Calculations on Bi4Se3STe2 (Pm) with LDA (remark: doubtful: it includes the strain energy of another functional's geometry) yield a mixing energy relative to Bi2Se2Te and Bi2S2Te in the R-3m structure of 0.532 meV/atom.